DFT results

Formula; Space group; Functional; E(VB) − E(VB−1) [eV]
K3Tl3GeBr8; R-3m; r2SCAN+rVV10; 0.04
SrLaAgTeS2; #63; r2SCAN+rVV10; 0.07
CsI2Br; Pnma; r2SCAN+rVV10; 0.00
Ba2LaTaO6; C2/m; DFT-r2SCAN; 0.04
MgAl2O4; P3m1; DFT-r2SCAN; 0.00
lead sesquioxide; #63; r2SCAN+rVV10; 0.00
Na3TlIn2Br6; C2/m; r2SCAN+rVV10; 0.15
Pb2CuPaS5; #36; DFT-r2SCAN; 0.16
cesium lithium molybdate; #173; DFT-r2SCAN; 0.00
Rb2MgPd2O6; #12; DFT-r2SCAN; 0.11
BiSiF7; #4; DFT-r2SCAN; 0.35
Cs4Cl3F; #65; r2SCAN+rVV10; 0.00
C15H14N2O; #2; r2SCAN+rVV10; 0.02
KScGe2O6; C2/c; DFT-r2SCAN; 0.03
Cu2MgSiTeSe3; Cm; DFT-r2SCAN; 0.04
Mg3HgO4; Cmmm; DFT-r2SCAN; 0.18
Ag2SnTe3; #36; r2SCAN+rVV10; 0.03
C7H10BrNO4S; #2; r2SCAN+rVV10; 0.00
K2LiTbCl6; P21/c; r2SCAN+rVV10; 0.00
Ca5CdO6; #12; DFT-r2SCAN; 0.00
Ga2RuBr8; #12; r2SCAN+rVV10; 0.00
Cs2PrNpO6; #225; DFT-r2SCAN; 0.00
CuAu-type copper indium sulfide; -; DFT-r2SCAN; 0.00
Sc4Ti3O12; P1; DFT-r2SCAN; 0.03
CaSnO2S; #99; DFT-r2SCAN; 0.00
Ba2YScO5; #36; DFT-r2SCAN; 0.00
InBO2; #76; DFT-r2SCAN; 0.35
Tl2SmP2S7; #15; r2SCAN+rVV10; 0.00
PbMgCd2F8; P2/m; DFT-r2SCAN; 1.28
SrAgBiF6; #102; DFT-r2SCAN; 0.00
K4TlCl5; #71; r2SCAN+rVV10; 1.31
Li2P2Se6; #12; DFT-r2SCAN; 0.24